formula & symmetry & case & functional & result \\
\hline
CoCuNiSn & P2$_1$/m, no. 11 & -0.75% uniaxial strain along [001] & DFT (PBE) & longest distance from Ni to its first shell of neighbours 2.957 Å; mean transverse strain 0.263 % \\
NiPtSi$_2$ & Pmc2$_1$, no. 26 & +2.4% biaxial strain in the (010) plane & DFT (PBE) & longest distance from Ni to its first shell of neighbours 2.860 Å; strain normal to the (010) plane -2.381 % \\